DFT results

DFT-LDA predicts that a (110)-oriented film of MoPtPd (about 11 Å thick (on the ordered crystal's own axes), with Au for the outermost Pd) has an E_vac − EF of 5.30 eV.
SevenNet-l3i5 (machine-learned potential) predicts that Mg3Rh2NiIn3 (No. 189) has a bulk modulus B0 of 91 GPa.
r2SCAN meta-GGA gives the Co_Ti× defect (next to 10 Al and 2 Co) in Ti3CoAl8 (No. 10) (24-atom cell, from the pure elements) an E_f of 1.43 eV.
PBEsol+D3(BJ) predicts that InAl3P4 (0 1 0) (No. 8) (9.8 Å film) (remark: doubtful: it includes the strain energy of another functional's geometry) has a surface energy of 1.06 J m-2.
GGA-PBEsol predicts that ZrW2O8 (No. 12) has a low-frequency dielectric constant of 15.1.
PET-OMat-S (machine-learned potential) predicts that CsZnInCl6 (P312) has an isotropic shear modulus μ (Hill approximation) of 6.44 GPa, a VRH-averaged elastic modulus E of 17.06 GPa, an elastic stiffness constant C11 of 32.97 GPa, an elastic stiffness constant C12 of 15.71 GPa, an elastic stiffness constant C13 of 9.57 GPa and an elastic stiffness constant C33 of 18.51 GPa.
GGA-PBEsol predicts that SrMgAu (No. 62) has an atomic volume of 25.6 Å³ per atom.
BEEF-vdW predicts that the S_C defect in CaMo2Ge2C (No. 123) (1 in 4) (remark: doubtful: it includes the strain energy of another functional's geometry) has a substitution energy E_sub of -0.87 eV.